Calculated properties

Within r2SCAN, Cu₆Y₂Sr₂Ba₂O₁₃ (Fmm2) (remark: without LO-TO splitting) is found to have an ω_max(Γ) of 650 cm^-1.